Computed values

With LDA, we obtain for zinc blende AlN with Zn on 25% of the cation sites and Ta on 12.5% of the cation sites (stress-free, one quasi-random Al30Zn12Ta6N48 cell) (remark: not checked against measurements) a ΔE relative to wurtzite of 59.2 meV per formula unit. With r2SCAN+rVV10, we obtain for yttrium replacing germanium (Y_Ge) in orthorhombic germanium monoselenide a QTAIM charge of the Y atom with the defect in the +1 charge state of 1.92 e. Calculations on a free-standing 0.69 nm thick (111) film of cubic aluminum (Al) (Fm-3m, No. 225) (3 monolayers) with r2SCAN (remark: this method missed its lab check on elements' work functions) yield a work function of 3.88 eV. With optB86b-vdW on r2SCAN geometries, we obtain for Na migration by the vacancy mechanism in TaSi2 (P6222) (on Si's site, paired with a vacancy of Si) (remark: not checked against measurements) a vacancy–solute binding energy, positive for attraction of 0.46 eV.